Computed values

Ta3Sn/F-terminated diamond (111) was studied in r2SCAN, where its interfacial energy equals -3.93 J/m^2.